DFT results

With r2SCAN meta-GGA, we obtain for the Y-Bi compound Y5Bi [Cmmm] an average Bi Bader charge of -1.99 e.